Q: What does TASK give for stannite HgCu₂SiTe₄ (under uniaxial strain of -1% in the [100] direction)?
A: The calculated min. direct gap is 0.646 eV.

Task: estimate the DFT-HSE06 result for Hg3Al2Se6 [R3].
Answer: calculated min. direct gap 1.478 eV